First-principles data

Task: estimate the r2SCAN+rVV10 result for YAg(110) (Pm-3m) with a SrMg(110) (Pm-3m) overlayer.
Answer: ideal work of separation (W_sep) 1.47 J/m², closest atomic contact across the interface 2.97 Å and interfacial contact potential -0.430 eV

Task: estimate the r2SCAN+rVV10 result for Cu3TaSe4(110) (P-43m) with a SiC2N4(110) (Pn-3m) overlayer.
Answer: ideal work of separation (W_sep) 0.197 J/m², closest atomic contact across the interface 1.91 Å and interface dipole Δ -0.165 eV

Q: What does r2SCAN+rVV10 give for AgBr(111) (Fm-3m) with a ThCu2P2(0001) (P-3m1) overlayer?
A: The ideal work of separation (W_sep) is 1.01 J/m², the closest atomic contact across the interface is 2.64 Å and the interface dipole Δ is -0.869 eV.

Q: What does r2SCAN+rVV10 with HSE06 band edges give for Ba4Ta2O9(10-12) (P6_3/m) deposited on AlN(10-10) (P6_3mc), coincidence cell 3?
A: The VBM of Ba4Ta2O9 relative to AlN is -1.04 eV and the CBM of Ba4Ta2O9 relative to AlN is -1.09 eV.